First-principles data

Compound, System, Method, Remark, Binding energy Eb of the oxygen 1s level with respect to the vacuum level of the surface without adsorbates (calibrated to one measured line) [eV], O 1s chemical shift referenced to the substrate's own O 1s line [eV]
α-cristobalite SiO2(101) with 4.9 single silanols per nm², "surface O atom (bonded to H and Si, and to Sn of the adsorbate; donating an H bond to O; level with the adsorbate-free surface's top heavy atom) beside intact adsorbed SnCl4, coverage 0.61 per nm²", PBEsol ΔSCF on r2SCAN+rVV10 geometries, "its lab check passed, but had no case like this", 538.88, 0.94